{"formula": "HgSb2O6", "sg": "P-31m", "xc": "HSE06", "calculated band gap [eV]": 2.17}